Computed values

Ta-substituted β-Ga₂O₃ (C2/m, Ta on Ga sites, Ta/(Ta+Ga) = 4.17 at.%, 1.6×10²¹ cm⁻³), periodic array of neutral dopants, site beside 6 O, at the undoped r2SCAN lattice, site symmetry m, no spin-orbit coupling / TASK on r²SCAN geometries (remark: not checked against measurements; dopant states pin the Fermi level, so the carrier count is an estimate) / mean energy of the second-lowest majority-spin Ta d level in the conduction band above the valence band edge 5.56 eV / lowest energy of the second-lowest majority-spin Ta d-like level lying in the conduction band, measured from the valence-band maximum 5.46 eV / maximum energy of the second-lowest majority-spin Ta d level within the conduction band above the VBM 5.71 eV / occupation of the second-lowest majority-spin Ta d level in the CB 0.0 % / Ta projection of the second-lowest majority-spin Ta d-like band in the CB 75 %
rutile GeO2 (P42/mnm) with Ta on 6.25% of the Ge sites (2.2×10²¹ cm⁻³), periodic array of neutral dopants, at the undoped r2SCAN lattice, no spin-orbit coupling / r²SCAN (remark: not checked against measurements; dopant states pin the Fermi level, so the carrier count is an estimate) / mean energy of the second-lowest majority-spin Ta d level in the conduction band above the valence band edge 4.80 eV / lowest energy of the second-lowest majority-spin Ta d-like level lying in the conduction band, measured from the valence-band maximum 4.35 eV / maximum energy of the second-lowest majority-spin Ta d level within the conduction band above the VBM 5.15 eV / occupation of the second-lowest majority-spin Ta d level in the CB 0.0 % / Ta projection of the second-lowest majority-spin Ta d-like band in the CB 64 %